Calculated properties

Ni5CoFe4Mn2 (Pmm2, no. 25) ([010] axis strained uniaxially by +0.5%) was studied in DFT-PBEsol, where its magnetic moment equals 1.22 μB/atom.

AlTa2Ti3C2 (P3m1, no. 156) (in the Zr3Ta2AlC2 lattice) was studied in DFT-PBEsol, where its magnetic moment equals 0.08 μB/atom.

Hg2Mg2SSe3 (P3m1, no. 156) was studied in DFT-PBEsol, where its elastic constant C44 equals 12.57 GPa, its Poisson's ratio (Hill average) equals 0.372, its longitudinal speed of sound in a polycrystal equals 3.546 km/s, its transverse speed of sound in a polycrystal equals 1.599 km/s and its elastic Debye temperature equals 179.6 K.

TaTiAlMo5 (I4mm) was studied in PET-OMat-S (machine-learned potential), where its shear modulus (Hill average) equals 55.75 GPa, its Young's modulus (Hill average) equals 152.6 GPa, its elastic constant C11 equals 278.4 GPa, its elastic constant C12 equals 147.4 GPa, its elastic constant C13 equals 160.7 GPa and its elastic constant C33 equals 242.6 GPa.

Within DD-r2SCANH, C8H7BrO2 (P-1, no. 2) is found to have a theoretical band gap of 5.08 eV.

Within DFT-PBEsol, BaSiO3 (P212121, no. 19) (under biaxial strain of -2.4% in the (100) plane) is found to have an electron effective mass of 0.42 m_e.

NiCoSi2 (P21, no. 4) (+5.4% shear deformation between [010] and [001]) was studied in LDA (VWN), where its theoretical band gap equals 0.00 eV.

CuLi7 (Cmmm, no. 65) (+4.5% shear deformation between [010] and [100]) was studied in OFR2, where its density of states within about 0.2 eV of the Fermi level equals 0.378 states/eV per atom.